Calculated properties

Q: What does r²SCAN give for Nb3PSe3 (P6_3/m, hexagonal)?
A: The average interband dielectric loss factor ε″ over the 800–2500 nm band is 21.

Task: estimate the r2SCAN+rVV10 result for La4OsPtBr2 (P2/m).
Answer: average interband dielectric loss factor ε″ over the 800–2500 nm band 16

Q: What does r²SCAN give for LaScGa3 (Cmcm)?
A: The average interband dielectric loss factor ε″ over the 800–2500 nm band is 28.

Task: estimate the r²SCAN result for La2ZrIr4Ga3 (P-4m2, tetragonal).
Answer: average interband dielectric loss factor ε″ over the 800–2500 nm band 32